Simulation summary

Task: estimate the LDA result for Sb substituting for Ge (site 2 of 6) in SnSiGe2 [Pm] (1 in 12) (remark: doubtful).
Answer: electronic DOS in a window of about ±0.4 eV centered on the Fermi energy 0.145 states/eV per atom

Task: estimate the PBEsol result for SnTiSiO6 [P1].
Answer: V/N 15 Å³ per atom

Task: estimate the GFN1-xTB (tight binding) result for GeSi7 [R3].
Answer: electronic DOS in a window of about ±0.4 eV centered on the Fermi energy 0.218 states/eV per atom

Task: estimate the PBEsol result for nickel replacing ruthenium (Ni_{Ru}) in AlCoRuTa [P4mm] (1 in 8).
Answer: substitution energy 0.7 eV

Task: estimate the MACE-MPA-0 (machine-learned potential) result for the SnCuAs2(110) surface [I-42d] (8.2 Å film).
Answer: E_surf 0.6 J m⁻²

Task: estimate the PBE result for hafnium zirconate (HfZrO4) [Pc] (remark: doubtful: it includes the strain energy of another functional's geometry).
Answer: heat of formation -3.5 eV atom⁻¹

Task: estimate the PBE result for a free-standing 2D crystal of tetragonal plumbous oxide (2 layers).
Answer: ionization potential (IP) 4.3 eV

Q: What does LDA give for a neutral titanium-on-silicon antisite (Ti_{Si}) in TiSiC2 [P3m1] (36-atom cell, from the pure elements) (remark: doubtful: it includes the strain energy of another functional's geometry)?
A: The formation energy is -0.6 eV.

Task: estimate the PBE result for the (10-10) surface of LiTlGe [P63mc] (3.9 Å film).
Answer: electronic DOS in a window of about ±0.2 eV centered on the Fermi energy 0.540 states/eV per atom

Task: estimate the PBEsol result for Al3CuPt [P3m1].
Answer: electronic DOS in a window of about ±0.2 eV centered on the Fermi energy 0.205 states/eV per atom

Task: estimate the PBEsol result for a neutral tellurium monovacancy (V_{Te}) (site 4 of 4) in Zn3Cd2SeTe4 [Cm] (30-atom cell, from the pure elements) (remark: doubtful).
Answer: formation energy 3.0 eV

Q: What does PBEsol give for AlInS3 [R3c]?
A: The electron band mass is 0.14 m_e.

Task: estimate the PBEsol result for a thin film exposing the (110) face of ScYN2 (about 10 Å thick ({100} on the underlying cubic axes), with Al for the outermost Y).
Answer: EA 4.3 eV

Q: What does AM05 give for the B1 rubidium fluoride(001) surface (11.5 Å film)?
A: The E_surf is 0.2 J m⁻².

Q: What does Stillinger-Weber (force field) give for Hg3Cd2ZnS3Te3 [Cm]?
A: The polycrystalline transverse sound velocity is 1.850 km/s and the Debye temperature derived from elastic moduli is 202.5 K.

Q: What does LDA give for the neutral fluorine interstitial (F_{i}) in carbon (C) [Fd-3m] (54-atom cell)?
A: The calculated largest spacing between adjacent energy levels near the Fermi level is 3.165 eV and the calculated E_LUMO − E_HOMO is 0.000 eV.
Measurements on undoped C (diamond, Fd-3m) find a band gap of 5.4 eV (0 K).

Task: estimate the PBEsol result for nitrogen replacing oxygen (N_{O}) (next to 2 Fe and 1 Nb) in ferric niobate (FeNbO4) [Cmmm] (under +2% of biaxial strain in the (001) plane ({001} on the underlying tetragonal axes), 1 in 16) (remark: not the ground state).
Answer: substitution energy 3.5 eV

Task: estimate the GLLB-SC result for the (11-20) surface of Zn2SSe [P3m1] (5.9 Å film).
Answer: calculated Eg (direct) 4.263 eV

Q: What does PBEsol give for the Ta2ZrC3(10-10) surface [P-3m1] (8.3 Å film)?
A: The mean nearest-neighbour distance is 2.085 Å, the vertical distance between the film's topmost and bottommost nuclei is 7.031 Å and the shortest interatomic contact is 1.990 Å.

Q: What does PBEsol give for indium replacing magnesium (In_{Mg}) in SnMgAs2 [R3m] (25% In)?
A: The electronic DOS in a window of about ±0.4 eV centered on the Fermi energy is 0.168 states/eV per atom.

Q: What does PET-OMat-S (machine-learned potential) give for the TiGe(0001) surface [P6_3/mmc] (12.7 Å film)?
A: The E_surf is 1.2 J m⁻².

Q: What does PBEsol give for chlorine replacing tellurium (Cl_{Te}) (site 2 of 3) in a sheet of Bi2Sb2Se3Te3 (1 in 6)?
A: The substitution energy is -0.5 eV.

Q: What does LDA give for the Li5Cl3Br2(11-20) surface [R-3m] (3.6 Å film)?
A: The mean nearest-neighbour distance is 2.296 Å, the vertical distance between the film's topmost and bottommost nuclei is 2.284 Å and the shortest interatomic contact is 2.260 Å.

Task: estimate the PBE result for AlGaP2 [P-4m2].
Answer: unit cell dimension a 3.896 Å, unit-cell parameter c 10.99 Å, ρ 3.157 g/cc, mean nearest-neighbour distance 2.382 Å and shortest interatomic contact 2.380 Å